DFT results

Nb at the Σ3 (111)[1-10] symmetric tilt grain boundary of bcc Mo, 1 solute atom per 0.69 nm² by RPBE (remark: the same calculation in r2SCAN missed its lab check) => segregation energy from a substitutional site in bulk Mo (negative if bound) (most stable site) -0.05 eV
the gas-phase dissociative electron attachment e⁻ + pyrazole → C3H3N2 (SMILES C1=C[N]N=C1) + H⁻ by CCSD(T)//ωB97X-D3(BJ) (remark: not checked against measurements) => thermochemical threshold energy at 0 K 3.89 eV
the gas-phase reaction Sr(Me-amd)2 + H2O → Sr(OH)(Me-amd) + HMe-amd, Me-amd: N,N'-dimethylacetamidinato by transition-state theory on r²SCAN-D4//PBE0-D3(BJ) (remark: not checked against measurements; the saddle lies below the separated products; the reactants first form a complex; the barrier from the reactants' complex may be much higher) => log10 of the rate per molecule in s⁻¹ under 100 Pa of the co-reactant (200 °C) 5.8, log10 of the rate per molecule in s⁻¹ under 100 Pa of the co-reactant (300 °C) 6.4, log10 of the rate per molecule in s⁻¹ under 100 Pa of the co-reactant (400 °C) 6.9
interstitial carbon near the interfaces of SiO2 on the polar basal faces of 4H-SiC, Δz = 0.5 Å into 4H-SiC from interface 1 (SiO2 on the (0001) Si face), bonded to 2 C + 1 Si when q = +2 and to 1 C + 3 Si when q = -2 by HISS (remark: one site in one model; shallow levels aren't counted; a lower state of another sort isn't counted) => stable charge with the Fermi level at the VBM of 4H-SiC 2 e, stable charge with the Fermi level at the CBM of 4H-SiC -1 e
amorphous In2O3, O atom (bonded to 4 In at 2.12 to 2.25 Å), defect-free, quenched sample 1 by HSE06 on r²SCAN geometries (remark: such values missed their lab check; a learned potential made the glass) => quadrupole coupling C_Q of ¹⁷O -2.58 MHz
single Rh atom on freestanding pristine monolayer MoS2 in the 1H phase by HSE06+rVV10 on r²SCAN+rVV10 geometries (remark: not checked against measurements) => barrier to pass through the sheet from where it lands 3.83 eV
the gas-phase ion-pair formation e⁻ + AlCl(NHtBu) → AlCl⁻ + NHtBu⁺ (rearranged) + e⁻ by ωB97M-V//ωB97X-D3(BJ) (remark: not checked against measurements) => thermochemical threshold energy at 0 K 6.94 eV
monoclinic HfO2 in No. 14, vacant O site (Va_O), O site in a shell of 3 Hf, mean radius 2.08 Å, charge states +2 and +1 with net moments of 0 μB and 1 μB respectively by hybrid DFT (HSE06) (remark: such values missed their lab check) => relaxation energy (charge +2, from the geometry of charge +1) 1.27 eV, Huang Rhys factor (charge +2, from the geometry of charge +1) 43, effective phonon energy (charge +2, along the +2/+1 configuration coordinate) 25 meV, relaxation energy (charge +1, from the geometry of charge +2) 1.26 eV, Huang Rhys factor (charge +1, from the geometry of charge +2) 42, effective phonon energy (charge +1, along the +2/+1 configuration coordinate) 26 meV
gaseous Mo(allyl)(CO), name: (allyl)(carbonyl)molybdenum by ωB97M-V//ωB97X-D3(BJ) (remark: a ground state's spin is unsure) => ground-state spin multiplicity 2
ZnF2 (110), reaction Zn* + 2 F* + Hacac(g) → Zn vacancy + ZnF(acac)(g) + HF(g) at a top Zn atom (originally bonded to 5 F), 1.65 nm² surface cell by RPBE//r²SCAN+rVV10 (remark: r2SCAN+rVV10 missed its lab check on which materials etch) => overall reaction energy per atom removed 1.56 eV
the reaction SiFN(CH3)2* → N(CH3)2* + SiF* on Si-terminated C49-TiSi2(021) (axes a < c < b) by optB88-vdW//rev-vdW-DF2 (remark: not checked against measurements) => reaction energy (each species adsorbed separately) -0.34 eV
beta-Ga2O3, pair made of F at the O position and a vacant Ga site (F_O–Va_Ga), charge +1, spin 3/2, on the Ga site with 4 O at a mean 1.84 Å and the O site with 3 Ga at a mean 1.91 Å, about Cs symmetry, nucleus: O with 3 Ga at 1.85 to 1.96 Å, 2.53 Å from the atom with the most spin, mean of 2 alike by r²SCAN on HSE06 geometries (remark: the ground state is unsure) => quadrupole coupling eQVzz/h of ¹⁷O 3.84 MHz, net spin on the atom (in its Voronoi cell) 0.114 electrons
tetragonal (P42/nmc) ZrO2 with Be on 3.12% of the cation sites and compensating vacancies on 1.56% of the O sites, clamped to the polar phase's (001) plane at -2% biaxial strain, in its own lowest orientation, one quasi-random Zr31BeO63 cell by DFT (r2SCAN) (remark: not checked against measurements) => mean optical permittivity 5.00
reaction NbCp(CO)4(g) + 2 SiH4(g) → NbSi2(s) + 5/3 CH3CCH(g) + 4 CO(g) + 19/6 H2(g) by ωB97M-V with measured sublimation enthalpies and rev-vdW-DF2's formation energy of the solid (remark: this method missed its lab check) => reaction enthalpy at 298 K 1.80 eV
tetragonal (P42/nmc) Hf0.5Zr0.5O2 with Ge on 3.12% of the cation sites and uncompensated vacancies on 3.12% of the O sites, stress-free, one quasi-random Zr16Hf15GeO62 cell by hybrid DFT (HSE06) (remark: not checked against measurements; the tetragonal cell is distorted, and is tetragonal only on average) => calculated band gap (counting any defect levels) 2.40 eV
aqueous conversion of C6H8NO6⁻ (singlet, protonated at amine N and carboxyl O) to C6H8NO6⁻ (singlet, closed by a hydrogen bond from an acidic OH to another of its oxygens, protonated at carboxyl O ×2), ligand, in any protonation state: nitrilotriacetate by PBE0-D3(BJ)/SMD//B3LYP-D4 with no outer waters (remark: not checked against measurements) => standard Gibbs energy change at 25 °C -8.7 kJ/mol
electron-impact ion-pair formation from gas-phase SOBr giving SO⁺ and Br⁻ by CCSD(T)//ωB97X-D3(BJ) (remark: not checked against measurements) => thermochemical threshold energy at 0 K 8.71 eV
orthorhombic Al3Ni5 in No. 65, orientation average, monocrystalline, completely diffuse surface scattering, lattice constant a < b by r²SCAN + a Boltzmann size-effect model (remark: not checked against measurements; its bulk resistivity comes from a calculation that missed its lab check) => square-wire resistivity at 295 K (5 nm wide) 40.6 μΩ cm, square-wire resistivity at 295 K (10 nm wide) 26.9 μΩ cm, square-wire resistivity at 295 K (20 nm wide) 19.9 μΩ cm, square-wire resistivity at 295 K (50 nm wide) 15.8 μΩ cm
gaseous SnH2Et2 by PBE0-D3(BJ) => dipole moment 0.89 D, HOMO energy -7.36 eV, calculated HOMO-LUMO gap 7.13 eV, zero-point energy 376.2 kJ/mol, standard entropy at 298 K 389 J/(mol K), harmonic wavenumber of the strongest infrared band 1899 cm-1
aqueous [Cr(NH3)3(H2O)3]³⁺, octahedral, quartet by B3LYP-D4/C-PCM with no outer waters => O-H bond length of the most positive H 0.974 Å, zero-point energy 508.3 kJ/mol, coordination number of Cr 6
unpassivated, adsorbate-free Ge(001) surface, 2×1, reaction Si2H6(g) → Si2H5* + H* (dissociative adsorption; Si2H5 goes to the Ge atom and H to the Ga atom) at the two atoms of one dimer (bare Ge and bare Ga), 2.56 nm² surface cell by transition-state theory on r²SCAN+rVV10 (remark: this method missed its lab check on barriers) => log10 of the rate of crossing the barrier in s⁻¹ (from the gas at 1 Torr, per free site, 300 °C) 0.4, log10 of the rate of crossing the barrier in s⁻¹ (from the gas at 1 Torr, per free site, 400 °C) 0.6, log10 of the rate of crossing the barrier in s⁻¹ (from the gas at 1 Torr, per free site, 500 °C) 0.8, log10 of the rate constant of crossing the barrier in s⁻¹ (from the adsorbed state, 300 °C) 6.5, log10 of the rate constant of crossing the barrier in s⁻¹ (from the adsorbed state, 400 °C) 7.3, log10 of the rate constant of crossing the barrier in s⁻¹ (from the adsorbed state, 500 °C) 8.0
5-layer stack of WS2 in AbA BcB CbC BcB CbC stacking, stacking order: bottom → top, anions: uppercase by rev-vdW-DF2 (remark: not checked against measurements) => spacing between the facing atomic planes of layers 1 and 2 (from the bottom) 3.051 Å, spacing between the facing atomic planes of layers 2 and 3 (from the bottom) 3.055 Å, spacing between the facing atomic planes of layers 3 and 4 (from the bottom) 3.055 Å, spacing between the facing atomic planes of layers 4 and 5 (from the bottom) 3.056 Å
SiMe3(NMe2) adsorbed on bare AlN(10-10), adsorbed as the whole molecule, 1.08 per square nanometre by r²SCAN+rVV10 (remark: at best metastable, as a reacted form is lower in r2SCAN+rVV10) => shortest bond from adsorbate N to surface Al 2.06 Å, largest change in Si-N bond length on adsorption 0.121 Å, largest change in C-N bond length on adsorption 0.044 Å, largest change in Si-C bond length on adsorption -0.013 Å
gaseous TaHCl4, name: tetrachlorohydridotantalum by ωB97M-V//ωB97X-D3(BJ) => change in the cation's energy on relaxing from the neutral's geometry -1.03 eV, change in the anion's energy on relaxing from the neutral's geometry -0.38 eV
amorphous In-Zn-O with In:Zn = 1:1, Zn atom (bonded to 4 O at 1.93 to 2.01 Å) (the higher in coupling of 2 such), pristine structure from quench run 2 by DFT (r2SCAN) (remark: such values missed their lab check; a learned potential made the glass) => quadrupole coupling C_Q of ⁶⁷Zn 19.3 MHz, field-gradient asymmetry η 0.60
InGaZnO4 quenched into the amorphous state at 3 K ps⁻¹, O atom (neighbours Ga at 1.87 Å (which has 4 O), Zn at 2.12 Å (5 O), In at 2.19 Å (5 O), In at 2.33 Å (5 O); 2.49 Å from the defect) at interstitial H (charge -1; as H on metal; nearest metals In at 1.9 Å, In at 2.0 Å, Ga at 2.7 Å, Ga at 2.8 Å and Zn at 3.0 Å) by HSE06 ΔSCF on r²SCAN geometries (remark: not checked against measurements; a learned potential made the glass; usually not the lowest form at this charge; without the cell's charged background, about 0.2 eV higher per unit of positive charge) => core-level O 1s binding-energy shift (relative to its element's mean in the defect-free film) -0.19 eV
HfSiO4/Si(001), Si dangling bond (backed by three Si) (charge 0; spin moment 1 μB; 0.6 Å into the Si from the interface; nearest its centre are Si at 0.0 Å, Si at 2.3 Å and Si at 2.3 Å) in a stack by PBEsol on HSE06 geometries (remark: atoms' shifts narrowly missed their lab check; one small model of the interface) => initial-state Si 2p binding-energy shift caused by the defect (one atom 0.0 Å from the defect's centre) 0.21 eV, initial-state Si 2p binding-energy shift caused by the defect (mean over 2 atoms 2.3 Å from the defect's centre) 0.06 eV, initial-state Si 2p binding-energy shift caused by the defect (one atom 2.4 Å from the defect's centre) 0.00 eV, initial-state O 1s binding-energy shift caused by the defect (one atom 3.3 Å from the defect's centre) -0.01 eV, initial-state Si 2p binding-energy shift caused by the defect (one atom 3.4 Å from the defect's centre) 0.06 eV, initial-state Si 2p binding-energy shift caused by the defect (one atom 3.5 Å from the defect's centre) 0.04 eV
zinc-blende AlP in F-43m, Cl on P's site, with the pure elements as reservoirs by hybrid DFT (HSE06) (remark: not checked against measurements) => formation energy with Fermi level in mid gap 0.81 eV, most stable charge with Fermi level in mid gap 2 e, formation energy with Fermi level at valence band top (charge +2) -1.48 eV, formation energy with Fermi level at valence band top (charge +1) 0.31 eV, formation energy with Fermi level at valence band top (charge 0) 2.45 eV
Nb single atom on defective free-standing 1H-MoSe2 monolayer with one missing Mo atom by r²SCAN+rVV10 (remark: this method missed its lab check) => binding energy (at its deepest site, against the free atom, positive if bound) 13.33 eV, energy relative to bulk Nb (at its deepest site) -6.57 eV, energy relative to an adatom on the pristine sheet (at its deepest site) -11.14 eV
SiH2Cl2 + CH3OH → SiHCl2OCH3 + H2 (gas-phase protonolysis) by r²SCAN-D4//ωB97X-D3(BJ) => reaction enthalpy at 298 K -114.4 kJ/mol
cubic Cu in No. 225, random distribution of Si on the Cu sublattice, N_defects/N_sites = 2.9/100 by DFT (PBEsol) => typical distance from Si to the nearest Si 3.94 Å, typical distance from Si to the nearest Cu 2.49 Å, typical distance from Cu to the nearest Cu 2.51 Å
the aqueous cleavage of the Ga-O bond of GaF2(H2O)-OGa(OH)2(H2O) (a cluster model of Ga2O3) by HCl, 3 further explicit waters, etchant at 1 mol/L, its parts already together, a path on which the metal first binds the new group by ωB97M-V/SMD//B3LYP-D4 (remark: this method missed its lab check; the metal has fewer neighbors than in many solids, so may react far more easily than its film; the metal may hold too few waters; ωB97M-V's barriers on metals are below measured ones; forms with a further bridge, which can be much lower, were left out) => gas-phase electronic part of the Gibbs energy barrier at 25 °C 76.5 kJ/mol, continuum solvation part of the Gibbs energy barrier at 25 °C -42.5 kJ/mol, zero-point part of the Gibbs energy barrier at 25 °C 0.8 kJ/mol, thermal enthalpy part of the Gibbs energy barrier at 25 °C -5.5 kJ/mol, entropic (-TΔS) part of the Gibbs energy barrier at 25 °C 12.7 kJ/mol